Calculated properties

RPBE//r2SCAN+rVV10 predicts that the reaction Hf(OH)4* → Hf vacancy + Hf(OH)4(g) at a top Hf atom (originally bonded to 6 F; already out on the surface, 6.3 Å from its lattice site) on surface-fluorinated monoclinic HfO$_2$($\bar{1}$11) (F coverage: 18.3 atoms/nm²) (rebuilt surface, 1.31 nm² simulation cell) (remark: not checked against measurements; a state is an ion pair, not a neutral adsorbed molecule; a state may be metastable; includes a rearrangement of the surface; the surface has many rebuilt forms, and lower ones may exist; the surface is metastable, as it has a lower form) has a desorption energy of the etch product of 1.01 eV. r2SCAN+rVV10 predicts that the reaction Zn(acnac)* + F* → Zn vacancy + ZnF(acnac)(g) (acnac = 4-iminopent-2-en-2-olate) at a top Zn atom (originally bonded to 5 F) on ZnF2(110) (1.65 nm² cell) (remark: not checked against measurements) has a desorption energy of the etch product of 4.05 eV. ωB97M-V//r2SCAN+rVV10 gives the reaction Ga(N2H4)2* + 3 F* → Ga vacancy + GaF3(N2H4)2(g) at a top Ga atom (originally bonded to 5 F) on GaF$_3$(01$\bar{1}$2) at its fivefold site (surface area of 2.01 nm² per cell) (remark: not checked against measurements; a state may be metastable) a desorption energy of the etch product of 5.90 eV. RPBE//r2SCAN+rVV10 predicts that the reaction Zr(CF3COO)3* + F* → ZrF(CF3COO)3(g) at the added Zr atom (originally bonded to 6 F) on β-ZrF4(100) with one added ZrF4 unit (1.54 nm² cell) (remark: not checked against measurements) has a desorption energy of the etch product of -0.05 eV. r2SCAN+rVV10 predicts that the reaction Zr(CF3COO)2* + 2 F* → Zr vacancy + ZrF2(CF3COO)2(g) at a top Zr atom (originally bonded to 6 F) on ZrF$_4$(100) in the β phase (surface area of 1.54 nm² per cell) (remark: not checked against measurements) has a desorption energy of the etch product of 4.32 eV. r2SCAN+rVV10 predicts that the reaction Mn(CF3COO)2* → Mn vacancy + Mn(CF3COO)2(g) at a top Mn atom (originally bonded to 5 Cl) on MnCl$_2$(10$\bar{1}$4) (surface area of 1.58 nm² per cell) (remark: not checked against measurements) has a desorption energy of the etch product of 2.95 eV. RPBE//r2SCAN+rVV10 predicts that the reaction Sn(HCOO)2* + 2 F* → Sn vacancy + SnF2(HCOO)2(g) at a top Sn atom (originally bonded to 6 F) on SnF$_4$(001) (surface area of 1.65 nm² per cell) (remark: not checked against measurements) has a desorption energy of the etch product of 0.65 eV. r2SCAN+rVV10 predicts that the reaction Sr(HCOO)* + F* → Sr vacancy + SrF(HCOO)(g) at a top Sr atom (originally bonded to 7 F) on SrF$_2$(111) (surface area of 1.29 nm² per cell) (remark: not checked against measurements) has a desorption energy of the etch product of 6.19 eV. ωB97M-V//r2SCAN+rVV10 gives the reaction Sc(py)* + 3 F* → Sc vacancy + ScF3(py)(g) (py = pyridine) at a top Sc atom (originally bonded to 6 F) on ScF$_3$(100) (6-fold coordinated site) (surface area of 1.62 nm² per cell) (remark: not checked against measurements; a state may be metastable; includes a rearrangement of the surface; the vacancy's form may be peculiar to r2SCAN+rVV10) a desorption energy of the etch product of 4.48 eV. ωB97M-V//r2SCAN+rVV10 predicts that the reaction BaH* + F* → Ba vacancy + BaHF(g) at a top Ba atom (originally bonded to 7 F) on BaF$_2$(111) (surface area of 1.48 nm² per cell) (remark: not checked against measurements) has a desorption energy of the etch product of 6.08 eV. r2SCAN+rVV10 gives the reaction TiH* + 3 F* → Ti vacancy + TiHF3(g) at a top Ti atom (originally bonded to 4 O and 2 F) on anatase TiO$_2$(101) after fluorination to 10.3 F nm⁻² (surface area of 1.16 nm² per cell) (remark: not checked against measurements; a state may be metastable) a desorption energy of the etch product of 3.74 eV. rev-vdW-DF2//r2SCAN+rVV10 gives the reaction AlCl* + 2 F* → Al vacancy + AlF2Cl(g) at a top Al atom (originally bonded to 6 F) on alpha-AlF$_3$ (01$\bar{1}$2), 6-fold coordinated site (surface area of 1.92 nm² per cell) (remark: not checked against measurements) a desorption energy of the etch product of 4.70 eV. r2SCAN+rVV10 gives the reaction Pb(NH3)2* + 2 F* → Pb vacancy + PbF2(NH3)2(g) at a top Pb atom (originally bonded to 7 F) on PbF$_2$(111) in the β phase (surface area of 1.35 nm² per cell) (remark: not checked against measurements; a state may be metastable; the vacancy's form may be peculiar to r2SCAN+rVV10) a desorption energy of the etch product of 2.10 eV. ωB97M-V//r2SCAN+rVV10 predicts that the reaction Hf(SCH3)3* + Cl* → Hf vacancy + HfCl(SCH3)3(g) at a top Hf atom (originally bonded to 4 O and 3 Cl) on chlorinated ($\bar{1}$11) facet of m-HfO$_2$ carrying 9.2 Cl per square nanometre (surface area of 1.31 nm² per cell) (remark: not checked against measurements; includes the strain of a crowded layer; may include a rearrangement of the surface) has a desorption energy of the etch product of 3.11 eV. RPBE//r2SCAN+rVV10 predicts that the reaction Al(acnac)3* → Al vacancy + Al(acnac)3(g) (acnac = 4-iminopent-2-en-2-olate) at a top Al atom (originally bonded to 3 F and 3 O) on fluorinated α-Al2O3(0001), with 10.2 F per nm² (in a rebuilt form of the surface, 1.37 nm² cell) (remark: not checked against measurements; a state may be metastable; crowded by its periodic images; the surface has many rebuilt forms, and lower ones may exist) has a desorption energy of the etch product of 1.68 eV. rev-vdW-DF2//r2SCAN+rVV10 predicts that the reaction In(CF3COO)* + 2 F* → In vacancy + InF2(CF3COO)(g) at a top In atom (originally bonded to 6 F) on InF$_3$(01$\bar{1}$2) (surface area of 1.17 nm² per cell) (remark: not checked against measurements) has a desorption energy of the etch product of 4.44 eV. r2SCAN+rVV10 predicts that the reaction In(OiPr)* + 2 F* → In vacancy + InF2(OiPr)(g) at a top In atom (originally bonded to 3 O and 3 F) on bixbyite-structure In$_2$O$_3$(111) fluorinated to 3.4 F per nm² (surface area of 1.78 nm² per cell) (remark: not checked against measurements) has a desorption energy of the etch product of 6.98 eV. HSE06-D3(BJ)//r2SCAN+rVV10 gives the reaction Co(N2H4)* + 2 Cl* → CoCl2(N2H4)(g) at the added Co atom (originally bonded to 4 Cl) on CoCl$_2$(10$\bar{1}$4) with a single extra CoCl$_2$ formula unit (surface area of 1.49 nm² per cell) (remark: not checked against measurements) a desorption energy of the etch product of 2.19 eV.